Computed values

* B1 F1 O1 (Pmn2<sub>1</sub>, orthorhombic): r²SCAN net magnetic moment μ 0.00 Bohr magnetons per atom
* P5 Re1 W4 (P-6m2, hexagonal): r²SCAN net magnetic moment μ 0.00 Bohr magnetons per atom